Simulation summary

crystal	space group	case	theory	result
cubic SnTiCaPbO₆	F-43m, #216	constrained to the PbCaHfSnO₆ lattice	HSE06	calculated energy band gap 4.23 eV
monoclinic HfTiCN	Cm, #8	-	PET-MAD-S 1.6 (machine-learned potential)	B_0 229 GPa
tetragonal ordered AlP₀.₆As₀.₄	I-4m2, #119	-	rSCAN	harmonic mean of the directional hole effective masses 0.353 m₀
Fe2CoPd	P4/mmm	+1.6% uniaxial strain along [100]	AM05	net magnetization 1.93 Bohr magnetons per atom